Computed values

Crystal	System	Method	Remark	Result
Mo(110) surface reaction step MoCl5(s) + Si(CH3)3(s) → MoCl4(s) + SiCl(CH3)3(s), with (s) denoting an adsorbed surface species	-	optB88-vdW//rev-vdW-DF2	this method puts whole depositions too far uphill	reaction energy (each species adsorbed separately) 0.04 eV
the reaction RuCl2(CO)* → RuCl2* + CO* on Ru/Si-terminated CsCl-type RuSi(110)	-	r2SCAN+rVV10//rev-vdW-DF2	this method puts whole depositions too far uphill	reaction energy (each species adsorbed separately) -0.16 eV
reaction Ir(MeCp)(cod)* → Ir(cyclo[CCH2CH2CHCHCH2CH2CH])(MeCp)* + H* on Ir(211)	cod: 1,5-cyclooctadiene	r2SCAN+rVV10//rev-vdW-DF2	this method puts whole depositions too far uphill	reaction energy (each species adsorbed separately) -1.69 eV
bare TiN(100)	reaction toluidine → C7H8N* + H* (by N-H scission, with the H going to the surface's N; toluidine = p-toluidine), 1.16 nm² cell	RPBE//r2SCAN+rVV10	not checked against measurements	reaction energy (from the separated reactants to the adsorbed products) 1.13 eV